compound; system; method; remark; result
(110) surface of GaAs with one OH group bonded to each outermost gallium and one hydrogen atom to each outermost arsenic; "band of the rock of CH3 bonded to Si (mixed with the antisymmetric Si-C stretch of CH3 bonded to Si; the 2nd highest in wavenumber of 3 such; 2 modes per cell) at the reacting site after the step O-H* + SiMe3(NMe2) → O-SiMe3* + HNMe2, lateral cell size 1.4 nm²"; PBEsol; "not checked against measurements; the product may have lower forms; rough, from few k-points"; integrated IR absorption intensity per cell, summed over both in-plane polarisations 82 km/mol
monoclinic gallium(III) oxide; (Be_Ga–Al_Ga) defect complex, charge +1, spin 1, on the Ga site with 4 O at a mean 1.84 Å and the Ga site with 6 O at a mean 2.00 Å, about C1 symmetry, nucleus: Al with 6 O at 1.89 to 2.00 Å, part of the defect, 4.58 Å from the atom with the most spin; HSE06; the isotropic part lacks core polarization; "²⁷Al Fermi contact coupling A_iso -0.17 MHz; ²⁷Al anisotropic hyperfine constant b (A∥ = a + 2b) 0.18 MHz"